Simulation summary

ScLaAs2Te2 in Pmn21 / vdW-DF3-opt2 (remark: doubtful: it includes the strain energy of another functional's geometry) / heat of formation: -1.2 eV per atom
Pb7S6Te in R-3m / PET-MAD-S 1.6 (machine-learned potential) / heat of formation: -0.7 eV per atom
MnMgRb2F6 in P4/mmm / rSCAN (remark: not the ground state; doubtful: it includes the strain energy of another functional's geometry) / heat of formation: -3.3 eV per atom
ordered Hf0.5Ti0.5Se2 in C2/m / optPBE-vdW / heat of formation: -1.3 eV per atom
SrHOBr in C2/m / MACE-MPA-0+D3(BJ) (machine-learned potential) / heat of formation: -2.3 eV per atom
Zr2Ni2Ge3 in Cmcm / PBEsol / heat of formation: -0.7 eV per atom
YZrGe in I4/mmm / r2SCAN / heat of formation: -0.8 eV per atom
Sn2Ge3SeTe4 in R3m / r2SCAN / heat of formation: -0.1 eV per atom
Sr2BiSbV2O10 in P1 / r2SCAN / heat of formation: -2.6 eV per atom
Cr8BC3 in C2 / PET-OMat-S (machine-learned potential) / heat of formation: -0.1 eV per atom
Ru3Nb3GeSi2 in P-62m / optB88-vdW (remark: doubtful: it includes the strain energy of another functional's geometry) / heat of formation: -0.5 eV per atom
YMoN3 in P21/m / PET-OMat-S (machine-learned potential) / heat of formation: -1.0 eV per atom
HfPt7 in I4/mmm / PET-OMat-S (machine-learned potential) / heat of formation: -0.6 eV per atom
Ba2N2F in C2/c / r²SCAN+SOC (remark: doubtful: it includes the strain energy of another functional's geometry) / heat of formation: -1.7 eV per atom
Sn2BaO3 in Imma / LDA (remark: doubtful: it includes the strain energy of another functional's geometry) / heat of formation: -2.0 eV per atom
Zr3Se2 in I4/mmm / PBEsol / heat of formation: -1.1 eV per atom
Ni3PdPtFe5 in P4mm / PBEsol / heat of formation: 0.0 eV per atom
Co2CaSb2 in I4/mmm / MACE-MPA-0 (machine-learned potential) / heat of formation: -0.3 eV per atom
Bi2Ga3SbSe6Te3 in P31m / r²SCAN-L (remark: doubtful: it includes the strain energy of another functional's geometry) / heat of formation: -0.3 eV per atom
ordered Zr0.6Ti0.4N in Immm / r2SCAN / heat of formation: -1.9 eV per atom
WMoLu2N6 in R3 / LDA (remark: doubtful: it includes the strain energy of another functional's geometry) / heat of formation: -1.2 eV per atom
In6Ga2Bi in C2/m / PBEsol / heat of formation: 0.0 eV per atom
SnGeBi4Te8 in Cm, sheet, 1-layer slab / LDA (remark: doubtful: it includes the strain energy of another functional's geometry) / heat of formation: -0.1 eV per atom
Rb2TiBr4I2 in C2/m / HSE06 / heat of formation: -1.6 eV per atom